{"compound": "ZrMoNiSi3 (zirconium molybdenum nickel silicide)", "space_group": "Amm2, orthorhombic", "method": "HSE06", "volume [Å³/atom]": 14.8}